{"formula": "Ta2CrO6", "sg": "P4_2/mnm", "xc": "HSE", "sizes of the largest moments within atomic spheres (Cr) [μB]": 2.87, "sizes of the largest moments within atomic spheres (Ta) [μB]": 0.13}
{"formula": "Mn3CuLa4O12", "sg": "P-1", "xc": "r2SCAN+U", "site moments (Cu) [μB]": -0.66}
{"formula": "BaLaAuS3", "sg": "Pnma", "xc": "r2SCAN+rVV10", "bulk over shear modulus": 2.22, "longitudinal sound speed [km/s]": 3.73, "transverse sound speed [km/s]": 1.98, "mean sound speed [km/s]": 2.21, "Debye temperature [K]": 224, "minimum lattice thermal conductivity [W/(m K)]": 0.49}
{"formula": "MgPdAuGa", "sg": "Pmmm", "xc": "r²SCAN", "electrons per atom (filled shells, Ga 4p)": 2.6, "band centre from the Fermi level (filled shells, Ga 4p) [eV]": -3.85}
{"formula": "Ta3SeI7", "sg": "P6_3mc", "xc": "r2SCAN+rVV10", "shear modulus [GPa]": 19.6, "Young's modulus [GPa]": 48.7, "Poisson ratio": 0.24, "density [g/cm³]": 7.37, "hydrostatic bulk modulus [GPa]": 27.2, "universal anisotropy index": 3.2}
{"formula": "Ba2As2Se5", "sg": "Cc", "xc": "r2SCAN+rVV10", "states at the Fermi level [per eV per atom]": 0.23}
{"formula": "MoZrGaO6", "sg": "P4_2nm", "xc": "r2SCAN+U", "quadrupole coupling size (Zr) [MHz]": 37.2, "highest NQR line (Zr) [MHz]": 10.6, "field gradient Vzz (Mo) [×10²¹ V/m²]": 6.67, "field gradient's asymmetry (Mo)": 0.81, "quadrupole coupling size (Mo) [MHz]": 3.55, "highest NQR line (Mo) [MHz]": 0.968}
{"formula": "MnRa2B6O12", "sg": "R-3", "xc": "r2SCAN+U shifted to the HSE06 gap", "refractive index at long wavelengths": 1.69, "electronic permittivity": 2.87, "refractive index at 589 nm": 1.71, "birefringence at long wavelengths": 0.080, "birefringence at 589 nm": 0.083, "Abbe number": 65}
{"formula": "ZnZr(SO4)3", "sg": "R3c", "xc": "r²SCAN", "electrons per atom (filled shells, O 2p)": 4.9, "band centre from the valence band top (filled shells, O 2p) [eV]": -3.04}
{"formula": "Co2(CO3)Cl2", "sg": "P21/m", "xc": "r2SCAN+U+rVV10", "mean electron effective mass [electron masses]": 38.00}
{"formula": "MnCrW", "sg": "Imma", "xc": "r²SCAN", "remark": "With all its spins parallel, the crystal lies 4.6 meV per spin above this order in r2SCAN, which is far less than in the model. So its spins don't follow the model, and none of these values can be relied on", "Curie Weiss temperature [K]": 217}
{"formula": "Fe3Ti3Ge2Si", "sg": "P-62m", "xc": "r²SCAN", "net magnetic moment [μB per atom]": 0.00}
{"formula": "BaNa5Br7", "sg": "Cmcm", "xc": "r2SCAN+rVV10", "electrons per atom (filled shells, Ba 5p)": 6.0, "band centre from the valence band top (filled shells, Ba 5p) [eV]": -11.09, "electrons per atom (filled shells, Br 4p)": 5.8, "band centre from the valence band top (filled shells, Br 4p) [eV]": -0.99}
{"formula": "struvite (NH4MgPO4·6H2O)", "xc": "r2SCAN+rVV10", "mean Bader charge (N) [e]": -1.20, "mean Bader charge (H) [e]": 0.61, "mean Bader charge (Mg) [e]": 1.78, "mean Bader charge (P) [e]": 3.86, "mean Bader charge (O) [e]": -1.42}
{"formula": "MnYCl6", "sg": "C2", "xc": "r2SCAN+U+rVV10", "hole mass (at 10° from [101]) [m_e]": 1.0, "hole mass (along b) [m_e]": 2.4, "hole mass (at 8° from [10−1]) [m_e]": 23}
{"formula": "C10H8Cl2N2S2Sn", "sg": "C2/c", "xc": "r2SCAN+rVV10 shifted to the HSE06 gap", "refractive index at 589 nm (at 10° from c)": 1.91, "refractive index at 589 nm (along b)": 1.97, "refractive index at 589 nm (at 20° from a)": 2.07}